Simulation summary

| Crystal | Space group | System | Method | Remark | Result |
|---|---|---|---|---|---|
| HfSiO₄ | I4₁/amd | silicon-site potassium (K_Si) | r2SCAN | - | unpaired electron count at charge +3 0.0; unpaired electron count at charge +2 1; unpaired electron count at charge +1 0.0; unpaired electron count at charge 0 1; unpaired electron count at charge -1 0.0; unpaired electron count at charge -2 1 |
| ordered In₀.₂₅Al₀.₇₅P | P4̄3m | aluminum-site lithium (Li_Al), chemically ordered alloy | r2SCAN | the spin is unsure | unpaired electron count at charge +4 0.0; unpaired electron count at charge 0 2; unpaired electron count at charge -1 1; unpaired electron count at charge -2 0.0; m_loc(Li), q = 0, PAW-sphere projection 0.03 Bohr magnetons |